DFT results

CH3NH2 adsorbed on Ru(10-15); detailed balance with unit sticking on RPBE//rev-vdW-DF2 (remark: the same calculation in rev-vdW-DF2 missed its lab check on binding energies); common logarithm of the desorption rate coefficient k_des in s⁻¹ at 200 °C 7.9; common logarithm of the desorption rate coefficient k_des in s⁻¹ at 300 °C 9.3; common logarithm of the desorption rate coefficient k_des in s⁻¹ at 400 °C 10.2
isolated slab with 6 metal-atom layers built from bulk P21/c Hf0.5Zr0.5O2 in the (010) orientation, alternating Hf and Zr planes, 4 H2O adsorbed per 27 Å² cell on each surface; HSE06 on r2SCAN+rVV10 geometries (remark: not checked against measurements; some molecules are loosely bound and turn easily; sensitive to the arrangement of H; the k-mesh can miss a band edge); bulk-referenced EA on the higher-vacuum-level side of the slab 2.24 eV; E_vac − E_CBM(bulk) at the face with the lower vacuum level 1.02 eV
amorphous Si3N4 (NH2: 4.3 nm⁻², NH: 4.3 nm⁻²), surface Si atom (bonded to 4 N; 3.6 Å below the adsorbate-free surface's top heavy atom) beside intact adsorbed Ti(NMe2)4, coverage = 0.86/nm2; r2SCAN ΔSCF on r2SCAN+rVV10 geometries (remark: its lab check passed, but had no case like this; one small patch, and a learned potential made the glass; the surface is metastable, as it has a lower form; partly dissociated, with a bond stretched by over 18%; a bond of the surface opens); Si 2p3/2 XPS peak position on a binding-energy scale zeroed at the adsorbate-free surface's vacuum level and calibrated with one measured line 105.33 eV; Si 2p3/2 binding energy shift relative to the substrate peak 0.09 eV; ΔBE_initial(Si 2p3/2) vs. substrate peak 0.16 eV; Si 2p3/2 core-level shift from the substrate line (final-state part only) -0.07 eV
amorphous InGaZnO4 (cooled at 270 K/ps), O atom (bonded to 3 In and 1 Ga; 2.86 Å from the defect) at an O vacancy (charge 0; the missing O was bonded to 1 In and 2 Zn; nearest metals Zn at 1.4 Å, In at 1.7 Å, Zn at 1.8 Å, In at 3.2 Å and Zn at 3.5 Å); HSE06 on r2SCAN geometries (remark: such values missed their lab check; a learned potential made the glass; the structure isn't a minimum in HSE06); C_Q(¹⁷O) -1.38 MHz
α-cristobalite SiO2(101) at a surface fluorine density of 4.9 nm⁻², ligand transfer F* + SiCl3(CH3) → Cl* + SiFCl2(CH3), which hands Cl to a top Si atom (originally bonded to 3 O and 1 F), surface area of 1.63 nm² per cell; ωB97M-V//r2SCAN+rVV10 with a CCSD(T) cluster correction (remark: not checked against measurements); adsorption energy before reaction (negative if bound) -0.39 eV; energy change of reaction, separated reactants to products after desorption 0.03 eV; reaction energy before product desorption, relative to the separated reactants -0.27 eV; desorption energy of the gaseous reaction product 0.30 eV
the aqueous cleavage of the Si-O bond of Si(OH)2F-OSi(OH)3 (a cluster model of SiO2) by HF, 3 further explicit waters, etchant at 1 mol/L, associative path; PBE0-D3(BJ)/SMD//B3LYP-D4 (remark: this method missed its lab check); Gibbs energy ΔG of the post-reactive complex relative to the reactants at infinite separation (25 °C) 11.7 kJ mol⁻¹
reaction CH3NH* → CH3* + NH* on Si-terminated PtSi(011) (axes b < a < c); RPBE//rev-vdW-DF2; barrier height from the adsorbed reactant to the transition state 2.88 eV
the reaction MoO2Cl2* → MoOCl2* + O* on Mo(110) precovered with 10.7 Si per nm², 1.12 nm² cell; harmonic transition-state theory on r2SCAN+rVV10//rev-vdW-DF2 (remark: the same calculation in rev-vdW-DF2 missed its lab check on clean surfaces' barriers; an adsorbed state may be short-lived; the barrier may be too high, as the path starts above the reactants' lowest state; the saddle has no imaginary mode on a rigid slab; the surface itself rearranges; may be too fast, as any rise to the separated fragments isn't counted); log10 of the forward rate coefficient in s⁻¹ at 200 °C 3.2; log10 of the forward rate coefficient in s⁻¹ at 300 °C 4.8; log10 of the forward rate coefficient in s⁻¹ at 400 °C 6.0
gaseous Zr(OtBu)3⁻, singlet, anion of: tris(tert-butoxo)zirconium; ωB97X-D3(BJ); centre-to-ligand Zr–O distance 1.962 Å; smallest O–Zr–O bond angle 119 degrees; largest angle subtended at Zr by two O atoms 120 degrees
amorphous In-Zn mixed oxide with a molar In-to-Zn ratio of 1:1, O atom (bonded to 4 In; 3.05 Å from the defect) at interstitial H (charge -1; as a hydroxyl; nearest metals In at 2.6 Å, In at 2.6 Å, Zn at 2.7 Å, In at 2.7 Å and In at 2.9 Å); r2SCAN meta-GGA (remark: such values missed their lab check; a learned potential made the glass; it may ionize in a larger cell; metals trap two of the electrons, and in HSE06 such forms are almost never as stable as charge +1; the sign means little, as η is near 1); C_Q(¹⁷O) -1.95 MHz; asymmetry parameter of the nuclear quadrupole interaction 0.99
isolated neutral P–As atom pair, lowest state found, E(AB) − E(A) − E(B); scalar-relativistic LDA (remark: not checked against measurements); E_int at R = 0.5 Å 985.3 eV; E_int at R = 0.6 Å 552.3 eV; E_int at R = 0.7 Å 314.8 eV; E_int at R = 0.8 Å 190.0 eV; E_int at R = 0.9 Å 120.5 eV; E_int at R = 1 Å 78.20 eV
Ir(111)-(2×2) with 0.25 ML of O in fcc sites, N atom (bonded to 2 C, and to Ir of the surface) of intact adsorbed pyridine, coverage = 0.98/nm2; PBEsol ΔSCF on r2SCAN+rVV10 geometries (remark: not checked against measurements; at best metastable, as a reacted form is lower); core-level N 1s binding-energy shift (relative to N bonded to 2 C in gaseous pyridine, after adding the adsorbate-free surface's work function) 0.56 eV
amorphous 1:1:2 indium-gallium-zinc oxide, Zn atom (bonded to 4 O; to 3 O without the defect; 3.30 Å from the defect) at an O vacancy (charge +2; the missing O was bonded to 2 Ga and 1 Zn; nearest metals Ga at 1.7 Å, Zn at 1.9 Å, Ga at 1.9 Å, Zn at 3.3 Å and In at 3.3 Å); HSE06 on r2SCAN geometries (remark: such values missed their lab check; a learned potential made the glass; the structure isn't a minimum in HSE06; includes a lasting rearrangement of the glass); ⁶⁷Zn NQCC (C_Q) 11.5 MHz
monoclinic HfO2 (P21/c), Br on O's site, on the O site with 3 Hf neighbours at a mean 2.08 Å, net spin 0 μB at charge +1 and 1 μB at charge 0; r2SCAN meta-GGA (remark: such energies were too low in their lab check); vertical electron photoionization energy of the defect in charge state 0 1.00 eV
the gas-phase ion-pair formation e⁻ + ZrCl(NH2)2 → Zr(NH2)2⁺ + Cl⁻ + e⁻; r2SCAN-D4//ωB97X-D3(BJ) (remark: not checked against measurements); thermochemical onset at 0 K 7.90 eV
amorphous Al2O3 with 7.2 OH per nm², Cl atom (bonded to Zr; one of 3 alike) of intact adsorbed ZrCl4, coverage 0.90 per nm²; PBEsol ΔSCF on r2SCAN+rVV10 geometries (remark: its lab check passed, but had no case like this; one small patch, and a learned potential made the glass; the surface is metastable, as it has a lower form; a bond of the surface opens); Cl 2p3/2 XPS peak position on a binding-energy scale zeroed at the adsorbate-free surface's vacuum level and calibrated with one measured line 203.10 eV